[r2SCAN] C (Fd-3m), in shear on (001) along [110], other stresses relaxed (remark: past the first instability in r2SCAN): elastic strain energy per atom at a shear strain of 21% = 401.7 meV per atom, elastic strain energy per atom at a shear strain of 21.5% = 415.6 meV per atom, elastic strain energy per atom at a shear strain of 21.9% = 427.6 meV per atom, elastic strain energy per atom at a shear strain of 22.3% = 441.0 meV per atom
[r2SCAN] Al2O3 (R-3c), corundum-type structure, in hydrostatic tension: energy change ΔE from the unstrained state at 0.8% average linear strain = 3.8 meV per atom, energy change ΔE from the unstrained state at 2% average linear strain = 23.2 meV per atom, energy change ΔE from the unstrained state at 4% average linear strain = 87.5 meV per atom, energy change ΔE from the unstrained state at 6% average linear strain = 186.0 meV per atom, energy change ΔE from the unstrained state at 8% average linear strain = 312.5 meV per atom